compound & symmetry & method & m$_h$* (ab plane) [mₑ] & c-axis hole effective mass [mₑ] \\
\hline
α-YSF & P4/nmm & r2SCAN meta-GGA & 0.50 & 7.8 \\